First-principles data

Nb5VN3 (space group Cm), (010) surface, 9.1 Å film by PBE -> surface energy 2.67 J/m2
cubic zirconium mononitride, (1 1 0) surface, 9.7 Å thick film by PBE (remark: doubtful: it includes the strain energy of another functional's geometry) -> surface energy 2.58 J/m2
ε-FeSi (space group P213), (001) surface, 11.1 Å film by PET-OMat-S (machine-learned potential) -> surface energy 2.22 J/m2
PdNiGe2 (space group Pmn2_1), (1 0 0) surface, 7.1 Å thick film by PBE -> surface energy 1.18 J/m2
TaNbP2 (space group Pc), (0 1 0) surface, 14.1 Å thick film by PBEsol -> surface energy 2.63 J/m2
eta-AuSn4 (space group Ccce), (0 0 1) surface, 10.0 Å thick film by SevenNet-0 (machine-learned potential) -> surface energy 0.23 J/m2
C40 tantalum disilicide (space group P6_222), (0001) surface, 11.0 Å thick film by PET-MAD-S 1.6 (machine-learned potential) -> surface energy 2.25 J/m2
HfZrS4 (space group P2_1/m), (0 1 0) surface, 3.8 Å thick film by PBE (remark: doubtful: it includes the strain energy of another functional's geometry) -> surface energy 0.25 J/m2
alpha-AgGaO2 (space group R-3m), (11-20) surface, 9.0 Å film by r²SCAN -> surface energy 1.11 J/m2
PdPtGe2 (space group Pmn2_1), (1 0 0) surface, 5.5 Å thick film by PBEsol -> surface energy 1.38 J/m2
Mo3B2 (space group P4/mbm), (100) surface, 12.0 Å film by PBE -> surface energy 3.06 J/m2
Cd5S4Se (space group R3m), (11-20) surface, 8.3 Å thick film by r²SCAN -> surface energy 0.42 J/m2
beta-nickel monoaluminide, (1 1 0) surface, 14.3 Å thick film by PBEsol (remark: doubtful: it includes the strain energy of another functional's geometry) -> surface energy 1.87 J/m2
BCT-zinc(II) oxide, (1 1 0) surface, 5.9 Å thick film by PBEsol -> surface energy 0.96 J/m2
Sc2O3 (scandium(III) oxide) (space group C2/m), (1 0 0) surface, 22.6 Å thick film by MACE-MPA-0 (machine-learned potential) -> surface energy 1.04 J/m2
Ga2AlP3 (space group I-4m2), (1 0 0) surface, 7.7 Å thick film by PET-OMAD-S+D3(BJ) (machine-learned potential) -> surface energy 1.22 J/m2
PbSiGe2 (space group P3m1), (11-20) surface, 4.2 Å film by PBEsol -> surface energy 0.65 J/m2
TiTaSi4 (space group P2_1/m), (0 1 0) surface, 7.1 Å thick film by LDA -> surface energy 1.74 J/m2
Cu2TlSe2 (space group I4/mmm), (101) surface, 3.7 Å film by PBE (remark: doubtful: it includes the strain energy of another functional's geometry) -> surface energy 0.37 J/m2
NaLiC2 (space group Imm2), (1 0 0) surface, 8.1 Å thick film by PET-OMat-S (machine-learned potential) -> surface energy 0.25 J/m2
In4GaAs5 (space group Imm2), (1 0 0) surface, 8.6 Å thick film by PBE -> surface energy 0.45 J/m2
MgCdZnO3 (space group P3m1), (11-20) surface, 4.7 Å thick film by PBE -> surface energy 1.18 J/m2
α-sodium ferrite, (11-20) surface, 6.1 Å thick film by PBE (remark: not the ground state; doubtful) -> surface energy 0.29 J/m2
Ba2S3 (space group I41md), (110) surface, 4.2 Å film by SevenNet-l3i5 (machine-learned potential) -> surface energy 0.24 J/m2